Task: estimate the DD-r2SCAN result for substitutional As on the N site in alpha-gallium nitride (in its lowest form at each charge) (remark: not checked against measurements).
Answer: lowest principal value of the force dipole tensor at defect charge q = 0 (positive when it dilates the crystal) 21.8 eV, intermediate eigenvalue of the elastic dipole tensor in charge state 0 (positive for lattice expansion) 21.8 eV and largest principal value of the elastic dipole tensor in charge state 0 (positive for lattice expansion) 22.9 eV

Q: What does B2GP-PLYP-D3(BJ)//ωB97X-D3(BJ) give for gas-phase Os(OH)⁺ production via e⁻ + Os(OH)2 → Os(OH)⁺ + OH + 2e⁻ (remark: not checked against measurements; a ground state's spin is unsure)?
A: The thermochemical onset at 0 K is 12.69 eV.

Q: What does DD-r2SCAN + one-dimensional multiphonon theory with HSE06 coupling give for Co at an interstitial site in 4H-silicon carbide (P63mc) (net spin 2 μB at charge +1 and 1 μB at charge 0, in a metastable form at charge +1) (remark: one charge is never the lowest (negative U); from an extrapolated curve; other routes probably dominate; such values missed their lab check badly, and real capture can be far faster)?
A: The electron capture cross section by direct multiphonon emission at 300 K for the defect in charge state +1 is 1.6e-22 cm² and the direct non-radiative multiphonon capture cross-section for holes at 300 K, defect initially in charge state 0 is 1.2e-20 cm².

Q: What does r2SCAN+rVV10 with HSE06 band edges give for Si at an interstitial site in zinc-blende indium arsenide (F-43m) (in the growth that favours it most, with chemical potentials relative to the elements of 0 eV for Si) (remark: a lower state may be missing; not checked against measurements)?
A: The energy of formation for net charge +3 with the electron chemical potential at the VBM is 2.37 eV, the energy of formation for net charge +2 with the electron chemical potential at the VBM is 1.82 eV and the midgap formation energy is 2.24 eV.

Q: What does r2SCAN meta-GGA give for interstitial O in non-crystalline In-Ga oxide of metal ratio In:Ga = 1:2 (at a site where it rests at charge 0 as a peroxide ion, with O bonded to Ga at 1.95 Å, In at 2.18 Å, and O bonded to In at 2.14 Å, In at 2.15 Å) (remark: a learned potential made the glass; not checked against measurements, and a related check on crystals missed; a single hole may be bound too weakly; one site in one model; includes a lasting rearrangement of the glass)?
A: The effective two-electron correlation energy (U_eff) is -0.92 eV.

Task: estimate the LAK on r2SCAN geometries result for an O atom (bonded to 1 In, 1 Ga and 1 Zn; 3.24 Å from the defect) at an O vacancy (charge 0; the missing O was bonded to 2 In and 1 Ga; nearest metals Ga at 1.4 Å, In at 1.7 Å, In at 2.3 Å, Ga at 3.3 Å and Zn at 3.8 Å) in amorphous InGaZnO4 of low density (4.75 g/cm³) (remark: such values missed their lab check; a learned potential made the glass).
Answer: ¹⁷O C_Q 4.27 MHz

Q: What does r2SCAN-D4//PBE0-D3(BJ) give for the gas-phase reaction Sn(CH2tBu)Cl3 → SnCl3 + CH2tBu?
A: The bond dissociation enthalpy, ΔH_298 is 250.3 kJ mol⁻¹.

Task: estimate the HSE06 on r2SCAN geometries result for an O atom (bonded to 2 Ga and 1 Zn; to 1 In, 2 Ga and 1 Zn without the defect; 2.63 Å from the defect) at an O vacancy holding one H (charge -1; as H on metal; the missing O was bonded to 2 In, 1 Ga and 1 Zn; nearest metals Ga at 1.8 Å, In at 1.9 Å, Zn at 2.6 Å, In at 3.0 Å and Ga at 3.6 Å) in amorphous InGaZnO_x (In/Ga/Zn molar ratio 1/3/2) (remark: such values missed their lab check; a learned potential made the glass; it may ionize in a larger cell; metals trap two of the electrons, and in HSE06 such forms are almost never as stable as charge +1).
Answer: ¹⁷O C_Q 2.57 MHz

Q: What does PBEsol on HSE06 geometries give for a Si dangling bond (backed by three Si, a model of the Pb1 centre) with added NH2 (charge 0; 0.6 Å into the amorphous SiO2 from the interface; nearest its centre are N at 0.3 Å, H at 1.1 Å and H at 1.1 Å) in a stack of Si(001)–SiO2 interface (remark: atoms' shifts narrowly missed their lab check; one small model of the interface)?
A: The initial-state O 1s BE with the defect minus that without it, for one atom 4.0 Å from the defect center is 0.01 eV, the initial-state O 1s BE with the defect minus that without it, for one atom 4.2 Å from the defect center is 0.03 eV, the defect-induced ΔEB(O 1s) (initial state, one atom 4.3 Å from the defect center, lower of 2 distinct values there) is -0.07 eV, the change in O 1s binding energy on introducing the defect (initial-state model, single atom, higher in value of 2 kinds of site 4.3 Å from the defect centre) is 0.08 eV, the initial-state Si 2p BE with the defect minus that without it, for one atom 4.4 Å from the defect center is 0.10 eV and the initial-state O 1s BE with the defect minus that without it, for one atom 4.5 Å from the defect center is -0.05 eV.

Task: estimate the optB88-vdW//rev-vdW-DF2 result for conversion of the ring species cyclo[CCCHCHCH]* to cyclo[CCCCHCH]* with release of H* onto Al/Ir-terminated IrAl(110) (remark: the same calculation in rev-vdW-DF2 missed its lab check).
Answer: forward activation barrier from the adsorbed reactant 1.82 eV

Task: estimate the HSE06 on r2SCAN geometries result for an O atom (bonded to 1 In and 3 Zn; 2.97 Å from the defect) at an O vacancy (charge 0; the missing O was bonded to 2 In and 2 Zn; nearest metals Zn at 1.7 Å, In at 1.8 Å, In at 2.5 Å, Zn at 2.6 Å and Zn at 3.5 Å) in amorphous In-Ga-Zn oxide (In:Ga:Zn = 1:1:2) (remark: such values missed their lab check; a learned potential made the glass).
Answer: ¹⁷O C_Q -3.52 MHz

Task: estimate the rev-vdW-DF2 result for AlCl4 on Al/Co-terminated CoAl(110) (remark: a bond is so stretched that an adsorbate may be little more than its pieces; some starts fell apart, so it may be short-lived).
Answer: total net Bader charge summed over the adsorbate atoms -0.95 e, adsorbate-induced work function change, one adsorbate per 0.91 nm² 0.52 eV and highest adsorbate normal-mode frequency (harmonic approximation) 506 cm^-1